{"compound": "Si8SbAs", "space_group": "R3m, #160", "method": "r2SCAN+rVV10", "density ρ [g/cm³]": 3.15, "formation energy ΔEcp relative to the most competing phases [meV atom⁻¹]": 48, "cohesive energy [eV atom⁻¹]": 4.41}
{"compound": "LuMg2TaO6", "space_group": "R3, #146", "method": "HSE06", "formation energy [eV atom⁻¹]": -3.08}
{"compound": "potassium tetrathioantimonate", "space_group": "I-43m, #217", "method": "r2SCAN", "formation energy [eV atom⁻¹]": -1.07}
{"compound": "CdI2-type vanadium(II) iodide", "space_group": "P-3m1, #164", "method": "r2SCAN+rVV10", "current spin polarization along the optimal direction [%]": 0.0, "maximum altermagnetic splitting ΔE_max [eV]": 0.00, "average altermagnetic spin splitting [eV]": 0.000}
{"compound": "MnVF6", "space_group": "R-3", "method": "PBE", "density ρ [g/cm³]": 3.17, "formation energy ΔEcp relative to the most competing phases [meV atom⁻¹]": -19, "cohesive energy [eV atom⁻¹]": 4.71}
{"compound": "diindium triselenide", "space_group": "P-3m1, #164", "method": "HSE06", "calculated smallest direct gap [eV]": 1.16, "experiment": "In2Se3 (phase not stated): smallest direct gap 1.42 eV (direct)"}
{"compound": "Zn2Al2TaN5", "space_group": "Cmc2_1, #36", "method": "r2SCAN", "density ρ [g/cm³]": 6.20, "formation energy ΔEcp relative to the most competing phases [meV atom⁻¹]": 29, "cohesive energy [eV atom⁻¹]": 5.24}
{"compound": "kalsilite (KAlSiO4)", "space_group": "P6_3, #173", "method": "an optimally tuned hybrid (PBE-based)", "offset of the lowest direct gap above the band gap, calculated with the optimally tuned hybrid [eV]": 0.09, "tuned percentage of short-range HF exchange [%]": 38.0, "spread of the Wannier function used for tuning [Å²]": 1.45}